Computed values

We ran r2SCAN ΔSCF on HSE06 geometries on an Al atom (bonded to 5 O at 1.77 to 1.94 Å; 2.3 Å from the defect's centre; 2.1 Å into the amorphous Al2O3 from the interface) at interstitial H (charge +1; 1.9 Å into the amorphous Al2O3 from the interface) in a stack of HfO$_2$ on Al$_2$O$_3$ (both amorphous) (remark: atoms' shifts narrowly missed their lab check; one small model of the interface; the frozen core made Al's shifts 12% off in test molecules) and found that its core-level Al 2p binding-energy shift (relative to the same atom without the defect) is 0.76 eV.
We ran r2SCAN ΔSCF on Be on Al's site next to a vacancy of N in wurtzite AlN [P63mc] (charge 0, atom: Al with 3 N at 1.89 to 1.90 Å, 1.9 Å from the defect) (remark: such values missed their lab check, which had only other elements) and found that its core-level Al 2p binding-energy shift (relative to the perfect crystal) is 0.03 eV, its initial-state part of the Al 2p shift (relative to the perfect crystal) is 0.47 eV and its final-state (screening) part of the Al 2p shift (relative to the perfect crystal) is -0.44 eV.
When a complex of an Al atom occupying an Y lattice site and an O vacancy in cubic yttria (charge -2, on the Y site with 6 O at 2.25 to 2.33 Å, atom: Al with 2 O at 1.83 Å, part of the defect) is calculated with r2SCAN ΔSCF (remark: such values missed their lab check, which had only other elements), the core-level Al 2p binding-energy shift (relative to Al on Y's site at charge 0) is -2.59 eV, the initial-state part of the Al 2p shift (relative to Al on Y's site at charge 0) is -1.47 eV and the final-state (screening) part of the Al 2p shift (relative to Al on Y's site at charge 0) is -1.12 eV.
When an Al atom (bonded to 5 O at 1.81 to 2.05 Å; 1.8 Å from the defect's centre; 1.7 Å into the amorphous Al2O3 from the interface) at an O vacancy (charge +1; spin moment 1 μB; 0.1 Å into the amorphous Al2O3 from the interface) in a stack of amorphous ZrO2 on amorphous Al2O3 is calculated with r2SCAN ΔSCF on HSE06 geometries (remark: atoms' shifts narrowly missed their lab check; one small model of the interface; the mean of any spin-split line; atoms move off their sites; the defect has rebonded away from its first site; the frozen core made Al's shifts 12% off in test molecules), the core-level Al 2p binding-energy shift (relative to the mean line inside the amorphous Al2O3 without the defect) is 0.47 eV.
When an Al atom (bonded to 4 N at 1.87 to 1.89 Å; 1.9 Å from the defect's centre; 1.4 Å into the Al0.25Ga0.75N from the interface at the N face (000-1) of Al0.25Ga0.75N) at an N dangling bond (backed by two Al and one Ga) (charge 0; spin moment 1 μB; 1.0 Å into the Al0.25Ga0.75N from the interface at the N face (000-1) of Al0.25Ga0.75N) in a stack of SiO2 on the polar faces of Al0.25Ga0.75N is calculated with HSE06 ΔSCF (remark: atoms' shifts narrowly missed their lab check; one small model of the interface; the mean of any spin-split line; the frozen core made Al's shifts 12% off in test molecules), the core-level Al 2p binding-energy shift (relative to the mean line inside the Al0.25Ga0.75N without the defect) is -0.03 eV.
When an Al atom (bonded to 1 N at 1.81 Å and 3 O at 1.81 to 1.84 Å; bonded to the added N; 3.6 Å into the amorphous Al2O3 from the electrode's outer plane) at N on O's site (2.1 Å into the amorphous Al2O3 from the electrode's outer plane) in a stack of TiN(001)/amorphous Al$_2$O$_3$/TiN(001) is calculated with PBEsol ΔSCF on r2SCAN geometries (remark: atoms' shifts narrowly missed their lab check; one small model of the interface; the stack has a lower, rebuilt form; the shift's zero is unsure by a few tenths of an eV; the frozen core made Al's shifts 12% off in test molecules), the core-level Al 2p binding-energy shift (relative to the mean line 3 to 5.5 Å from the metal in the amorphous Al2O3 without the defect) is -0.59 eV, the initial-state part of the Al 2p shift (relative to the mean line 3 to 5.5 Å from the metal in the amorphous Al2O3 without the defect) is -0.43 eV and the final-state (screening) part of the Al 2p shift (relative to the mean line 3 to 5.5 Å from the metal in the amorphous Al2O3 without the defect) is -0.16 eV.
When an Al atom (bonded to 3 O at 1.75 to 1.77 Å and 1 H at 1.75 Å; bonded to the added H; 0.5 Å into the amorphous Al2O3 from the interface) at an O vacancy with added H (charge +1; 0.9 Å into the amorphous Al2O3 from the interface) in a stack of amorphous Al2O3 on β-Ga2O3(-201) is calculated with HSE06 ΔSCF (remark: atoms' shifts narrowly missed their lab check; one small model of the interface; the glass has partly ordered; the frozen core made Al's shifts 12% off in test molecules), the core-level Al 2p binding-energy shift (relative to the mean line inside the amorphous Al2O3 without the defect) is 0.74 eV.
We ran r2SCAN ΔSCF on an Al atom (bonded to 1 O at 1.92 Å, 1 C at 2.05 Å and 4 Ti at 2.76 to 3.00 Å; bonded to the added C; in the electrode's outer plane) at interstitial C (0.5 Å outside the electrode's outer plane) in a stack of monoclinic HfO$_2$(001) slab confined between the (001) faces of two Ti$_3$AlC electrodes (remark: atoms' shifts narrowly missed their lab check; one small model of the interface; the stack's own moments are left out; the frozen core made Al's shifts 12% off in test molecules) and found that its core-level Al 2p binding-energy shift (relative to the same atom without the defect) is 0.28 eV.
We ran PBEsol ΔSCF on HSE06 geometries on an Al atom (bonded to 3 N at 1.89 to 1.95 Å; 1.8 Å from the defect's centre; 5.8 Å into the Al0.25Ga0.75N from the interface at the metal face (0001) of Al0.25Ga0.75N) at an N vacancy (charge 0; spin moment 1 μB; 5.8 Å into the Al0.25Ga0.75N from the interface at the N face (000-1) of Al0.25Ga0.75N) in a stack of slab of Al$_{0.25}$Ga$_{0.75}$N with Si$_3$N$_4$-covered polar faces (remark: atoms' shifts narrowly missed their lab check; one small model of the interface; the mean of any spin-split line; the frozen core made Al's shifts 12% off in test molecules) and found that its core-level Al 2p binding-energy shift (relative to the same atom without the defect) is 0.02 eV.
When an Al atom (bonded to 3 O at 1.74 to 2.04 Å and 1 N at 1.89 Å; 2.0 Å into the amorphous Al2O3 from the electrode's outer plane) in a stack of amorphous Al2O3 between TaN(001) electrodes is calculated with r2SCAN ΔSCF (remark: atoms' shifts narrowly missed their lab check; one small model of the interface; the stack has a lower, rebuilt form; the shift's zero is unsure by a few tenths of an eV; the frozen core made Al's shifts 12% off in test molecules), the core-level Al 2p binding-energy shift (relative to the mean line 3 to 5.5 Å from the metal in the amorphous Al2O3) is -0.87 eV.
When an Al atom (bonded to 2 O at 1.77 to 1.78 Å and 1 C at 1.97 Å; 1.9 Å from the defect's centre; 1.1 Å into the amorphous Al2O3 from the interface at the C face (000-1) of 4H-SiC) at an O vacancy (charge 0; 1.8 Å into the amorphous Al2O3 from the interface at the C face (000-1) of 4H-SiC) in a stack of Al2O3 on 4H-SiC(0001) is calculated with PBEsol ΔSCF on HSE06 geometries (remark: atoms' shifts narrowly missed their lab check; one small model of the interface; the frozen core made Al's shifts 12% off in test molecules), the core-level Al 2p binding-energy shift (relative to the mean line inside the amorphous Al2O3 without the defect) is -0.86 eV, the initial-state part of the Al 2p shift (relative to the mean line inside the amorphous Al2O3 without the defect) is 0.14 eV and the final-state (screening) part of the Al 2p shift (relative to the mean line inside the amorphous Al2O3 without the defect) is -1.00 eV.
When an Al atom (bonded to 4 O at 1.74 to 1.83 Å; 2.7 Å from the defect's centre; 2.7 Å into the amorphous Al2O3 from the interface) at an O vacancy with added 2 H (charge +4; 0.4 Å into the amorphous Al2O3 from the interface) in a stack of Al$_2$O$_3$ on InGa$_3$Zn$_2$O$_8$ (both amorphous) is calculated with HSE06 ΔSCF (remark: atoms' shifts narrowly missed their lab check; one small model of the interface; includes a wider rearrangement of the stack; an unsure alignment; the passivant doesn't stay bonded at the defect; the frozen core made Al's shifts 12% off in test molecules), the core-level Al 2p binding-energy shift (relative to the mean line inside the amorphous Al2O3 without the defect) is 1.45 eV.
When Al on Si's site next to interstitial Cu in alpha-quartz SiO2 [P3221] (charge 0, atom: Al with 4 O at 1.70 to 1.78 Å, part of the defect) is calculated with PBEsol ΔSCF on r2SCAN geometries (remark: such values missed their lab check, which had only other elements), the core-level Al 2p binding-energy shift (relative to Al on Si's site at charge -1) is 1.42 eV.
When an Al atom (bonded to 4 N at 1.89 to 1.91 Å; 3.9 Å from the defect's centre; 1.6 Å into the Al0.25Ga0.75N from the interface at the Ga face (0001) of GaN) at interstitial H (charge +1; 0.2 Å into the Al0.25Ga0.75N from the interface at the Ga face (0001) of GaN) in a stack of Al$_{0.25}$Ga$_{0.75}$N coherently grown on (0001)-oriented GaN is calculated with r2SCAN ΔSCF on HSE06 geometries (remark: atoms' shifts narrowly missed their lab check; one small model of the interface; the alloy is an ordered stand-in; the frozen core made Al's shifts 12% off in test molecules), the core-level Al 2p binding-energy shift (relative to the mean line inside the Al0.25Ga0.75N without the defect) is 0.32 eV.